When Zr substituting for Mo in α-MoO3 in Pnma (12.5% Zr) is calculated with HSE06, the calculated gap between filled and empty levels is 1.474 eV.
We ran CAM-B3LYP on a neutral aluminum vacancy defect in GaAlBN3 in P2_1 (36-atom cell) and found that its calculated gap between filled and empty levels is 3.011 eV, its net spin moment of the cell is 3 μB and its largest spin moment on one atom is 0.567 μB.
We ran DD-r2SCANH on a neutral aluminum vacancy defect in LiAlSe2 in Pna2_1 (32-atom cell) and found that its calculated gap between filled and empty levels is 1.658 eV, its net spin moment of the cell is 1 μB and its largest spin moment on one atom is 0.298 μB.
When Ge5Si in P2_1 is calculated with optB88-vdW, the calculated gap between filled and empty levels is 0.021 eV.
We ran PBEsol on Ga4B4P5TeSb2 in P1 (far pair) and found that its calculated gap between filled and empty levels is 0.000 eV.
When K8BC7 in P2 (far pair) is calculated with r2SCAN, the calculated gap between filled and empty levels is 1.160 eV.
We ran HSE06+D3(BJ) on a bismuth-for-tellurium substitution in ordered HfS1.75Te0.25 in Pm (1 in 4) and found that its calculated gap between filled and empty levels is 0.000 eV.
We ran HSE06 on a silicon-for-gallium substitution (4-fold site) in Ga4VO8 in C2/m (1 in 8) and found that its calculated gap between filled and empty levels is 1.306 eV, its net spin moment of the cell is 3 μB and its largest spin moment on one atom is 1.306 μB.
We ran r2SCAN on a neutral P-on-N antisite (site 1 of 2) in Ga6N2P3As in P3m1 (36-atom cell) and found that its calculated gap between filled and empty levels is 0.000 eV.
We ran LC-ωPBE on a neutral oxygen vacancy defect (site 4 of 5) in V2O5 in Cc (28-atom cell) and found that its calculated gap between filled and empty levels is 6.500 eV, its net spin moment of the cell is 2 μB and its largest spin moment on one atom is 0.735 μB.
We ran r2SCAN on a neutral Cr-on-S antisite (next to 2 Cr, 1 Ga and 1 Mn) in Mn2Cr3GaS8 in R-3m (28-atom cell) and found that its calculated gap between filled and empty levels is 0.109 eV.
When a neutral tin vacancy defect (site 5 of 7) in ordered Sn0.4375Si0.5625 in Cm (48-atom cell) is calculated with PBEsol (remark: doubtful: the moment doesn't fit the electron count, so bands are partly filled on this k-mesh), the calculated gap between filled and empty levels is 0.000 eV.
When a silver-for-mercury substitution in CdHg2S3 in Cmc2_1 (1 in 12) is calculated with LDA, the calculated gap between filled and empty levels is 0.000 eV.
We ran PBEsol on P substituting for O (next to 2 Bi) in Bi6MoO12 in R-3 (1 in 24) and found that its calculated gap between filled and empty levels is 0.396 eV.
We ran r2SCAN on a tungsten-for-tantalum substitution (site 1 of 3) in a sheet of Ta5S8 (1 in 10) and found that its calculated gap between filled and empty levels is 0.000 eV.
When a neutral hydrogen vacancy defect in BaMgBiH in P3m1 (32-atom cell) is calculated with r2SCANh, the calculated gap between filled and empty levels is 0.972 eV, the net spin moment of the cell is 1 μB and the largest spin moment on one atom is 0.119 μB.